When a cycloocta-1,5-diene adlayer on Ru(0001) (1.59 nm² cell, cod: 1,5-cyclooctadiene) is calculated with RPBE//rev-vdW-DF2 (remark: not checked against measurements), the mean adsorption energy per adsorbate (negative if bound) (0.6 per nm²) is -0.12 eV, the mean adsorption energy per adsorbate (negative if bound) (1.3 per nm²) is 0.02 eV, the mean adsorption energy per adsorbate (negative if bound) (1.9 per nm²) is 0.19 eV and the mean adsorption energy per adsorbate (negative if bound) (3.1 per nm²) is 0.27 eV.
We ran r2SCAN+rVV10//rev-vdW-DF2 on a cycloocta-1,5-diene adlayer on Rh(111) (1.01 nm² cell, cod: 1,5-cyclooctadiene) (remark: not checked against measurements; the slab's lower magnetic state isn't used) and found that its mean adsorption energy per adsorbate (negative if bound) (1.0 per nm²) is -2.57 eV, its mean adsorption energy per adsorbate (negative if bound) (2.0 per nm²) is -2.13 eV and its mean adsorption energy per adsorbate (negative if bound) (3.0 per nm²) is -1.99 eV.
We ran r2SCAN+rVV10//rev-vdW-DF2 on AlCl/Mo(110) (1.12 nm² surface supercell) (remark: not checked against measurements; at best metastable in rev-vdW-DF2; lies above a mixture of thinner and denser layers in rev-vdW-DF2) and found that its mean adsorption energy per adsorbate (negative if bound) (5.3 per nm²) is -3.44 eV.